First-principles data

Compound & Space group & System & Method & Remark & Calculated minimum vertical band gap [eV] \\
\hline
thiourea (CH4N2S) & Pnma & - & DD-RSH-CAM & - & 6.529 \\
In2YRbBr6 & R3 & - & r2SCAN+rVV10 & - & 3.676 \\
Te2SeSO8 & Cm & -0.5% uniaxial strain along [010] & MN15 & - & 6.319 \\
BaCaBiBr & R-3m & -3% uniaxial strain along [1-100] & HSE06 & - & 2.387 \\
Cu4Mg2SiGeS6Se2 & Cm & - & DSH & - & 2.580 \\
C9H5N & P-1 & +3% biaxial strain in the (010) plane & SCC-DFTB+LJ (tight binding) & doubtful: the cell may not be fully relaxed & 3.701 \\
LuLiCl4 & I41/a & +1.2% biaxial strain in the (100) plane & HSE06 & - & 6.283 \\
SnBrI & Pnma & - & LDA & - & 2.285 \\
SrBaCl4 & P4/mmm & +1.6% biaxial strain in the (110) plane & LDA & - & 5.283 \\
Na4HF3 & Pm-3m & - & HSE06 & - & 6.860 \\
Mg2BaSi2O7 & C2/c & +2% uniaxial strain along [100], other dimensions held & DD-r2SCANH & - & 8.608 \\
YAlO2S & P4mm & - & TASK & - & 5.246 \\
ZrHf3O8 & R-3m & at 15 GPa & r²SCAN & - & 4.373 \\
AlIn2P2As & Cm & - & N12-SX & - & 1.883 \\
AgScSe2 & R-3m & - & PBE0 & - & 3.213 \\
Ag3AsS4 & Pmn21 & - & GLLB-SC & - & 1.472 \\